Computed values

r2SCAN+rVV10 gives a substitutional As impurity at the Se site (site 2 of 3) in ordered InSe0.5S0.5 [#156] (1 in 9) a total spin magnetic moment of the cell of 1 μ_B and a largest local spin magnetic moment μ_spin of 0.292 μ_B.

PBEsol gives a substitutional Br impurity at the S site in In2GeSTe2 [#107] (1 in 5) a unit-cell edge length a of 4.217 Å, a unit-cell parameter c of 17.76 Å, a mean distance between the dopant and its 6 nearest neighbours of 3.118 Å and a ΔV/V (per-atom volumes) of 2.282 %.